First-principles data

compound & space group & case & theory & remark & result \\
\hline
monoclinic ZrO2 & P21/c & interstitial Mn & DD-RSH-CAM & a lower state may be missing; less sure for a partly filled d or f shell; a charge may not be stable; this method missed its lab check & transition level above valence band (-1/-3) 6.17 eV; transition level below conduction band (-1/-3) 0.12 eV \\
gas-phase dissociation BMe(NH2)2⁺ → BMe(NH2)⁺ + NH2 & - & - & ωB97M-V//ωB97X-D3(BJ) & not checked against measurements & dissociation energy at 0 K 2.34 eV \\
Ru segregant at the coincidence interface between Cu(111) and β-Si$_3$N$_4$(0001) & - & one solute per 0.50 nm² of interface, lattice-matched at 9:1 surface cells with a 0° twist, mismatch strain of -0.3% and -0.3% taken up by Si$_3$N$_4$ & r2SCAN meta-GGA & not checked against measurements; an idealized interface, with no sites tried inside the Si3N4; the conductor would break within itself first; the fracture surfaces are metastable; includes a transfer of charge that parted faces wouldn't have & free-surface segregation energy from a substitutional site in bulk Cu (negative if bound) (solute on the Si3N4 fracture surface) 0.29 eV \\
SiHF_ad → SiH_ad + F_ad on PtSi (011) (Si-terminated, axes b < a < c) & - & - & rev-vdW-DF2 & this method missed its lab check & activation barrier from the adsorbed reactant 0.60 eV \\
gas-phase reaction BiH2I → BiH2 + I & - & - & a collision-limit estimate on PBE0-D3(BJ) & not checked against measurements & log10 of an upper bound on the high-pressure rate constant in s⁻¹ (200 °C) -6.4; log10 of an upper bound on the high-pressure rate constant in s⁻¹ (300 °C) -2.5; log10 of an upper bound on the high-pressure rate constant in s⁻¹ (400 °C) 0.1 \\
InGaZnO$_4$ (amorphous) & - & O atom (bonded to 2 In and 2 Zn; 3.90 Å from the defect) at an O vacancy (charge 0; the missing O was bonded to 1 In, 1 Ga and 2 Zn; nearest metals In at 1.7 Å, Ga at 1.7 Å, Zn at 2.4 Å, Zn at 2.8 Å and In at 3.6 Å) & r2SCAN meta-GGA & such values missed their lab check; a learned potential made the glass & quadrupole coupling C_Q of ¹⁷O 2.72 MHz; field-gradient asymmetry η 0.55 \\
the gas-phase dissociative electron attachment e⁻ + CHBrI2 → CHBrI + I⁻ & - & - & CCSD(T)//ωB97X-D3(BJ) & not checked against measurements & thermochemical threshold energy at 0 K -1.05 eV \\
gas-phase reaction Y(iPr-fmd)3 + H2O → Y(OH)(iPr-fmd)2 + HiPr-fmd & - & iPr-fmd: N,N'-diisopropylformamidinato & transition-state theory on PBE0-D3(BJ)//ωB97M-V & not checked against measurements; the saddle lies below the separated products; the reactants first form a complex; the barrier from the reactants' complex may be much higher & log10 of the rate per molecule in s⁻¹ under 100 Pa of the co-reactant (200 °C) 6.8; log10 of the rate per molecule in s⁻¹ under 100 Pa of the co-reactant (300 °C) 6.3; log10 of the rate per molecule in s⁻¹ under 100 Pa of the co-reactant (400 °C) 5.9 \\